Computed values

1. Bi2SbTe(10-10) surface (space group R-3m), t_film = 4.0 Å: DFT (PBEsol) mean distance to the nearest neighbour 2.889 Å, distance between the film's outermost nuclei 3.137 Å, shortest distance between two atoms 2.770 Å
2. rock-salt lead(II) telluride, substitutional Er impurity at the Pb site, site fraction 1/16: MACE-MPA-0 (machine-learned potential) substitution energy -2.08 eV
3. ordered Cs1.5K0.5In3 (space group I-4m2): LDA+SOC (remark: doubtful: the cell and its end members may not have kept one structure) energy of mixing from Cs2In3 and K2In3 in the I4/mmm structure 4.908 meV/atom
4. La2Ni4GeSb3 (space group P-4m2), Bi substituting for Sb (4-fold site), 1 in 12: DFT (PBEsol) substitution energy 0.89 eV
5. V3C2Si (space group P6_3/mmc), neutral vanadium vacancy (6-fold site), calculated in a cell of 48 atoms: DFT-LDA density of states within about 0.4 eV of the Fermi level 0.647 states/eV per atom
6. SrBi2O4 (space group C2/m), substitutional Pd impurity at the Bi site (site 2 of 2), x_Pd = 25%: DFT (r2SCAN) net spin moment of the cell 1 μB, largest spin moment on one atom 0.376 μB
7. Ag3Sn(100) surface (space group Imm2), t_film = 9.4 Å: hybrid DFT (HSE06) (remark: doubtful) density of states within about 0.2 eV of the Fermi level 0.373 states/eV per atom
8. Sr7Au3 (space group P6_3mc), neutral Sr vacancy (site 3 of 3), calculated in a cell of 40 atoms: r²SCAN+SOC density of states within about 0.4 eV of the Fermi level 0.762 states/eV per atom
9. Mg2ScCu (space group P4mm), neutral Cu on the Sc site, 32-atom cell, chemical potentials of the pure elements: DFT (PBEsol) formation energy 0.97 eV
10. Cs2K2CdP2 (space group R-3m): OFR2 theoretical widest gap near the Fermi level 0.771 eV, theoretical gap between filled and empty levels 0.771 eV
11. La3Ag2Zn(110) surface (space group P4/mmm), t_film = 10.6 Å: r²SCAN+SOC work function 2.87 eV
12. Ag2B2SSe3 (space group P1): GW (G0W0@PBE) median energy of the optical transitions 5.797 eV
13. CaCo2Sn2(101) surface (space group I4/mmm), t_film = 11.7 Å: BEEF-vdW work function 4.27 eV
14. Mg2LaSnGe (space group I4mm), (100) surface, 8.8 Å film: hybrid DFT (HSE06) density of states within about 0.2 eV of the Fermi level 0.479 states/eV per atom
15. TiNiAl2, slab model of the (001) surface, with a thickness of about 12 Å, orientation given in the ordered crystal's own axes: DFT (r2SCAN) density of states within about 0.2 eV of the Fermi level 0.706 states/eV per atom
16. AcHO2 (space group P21/m), (100) surface, 8.7 Å film: SevenNet-0 (machine-learned potential) surface energy 0.42 J/m²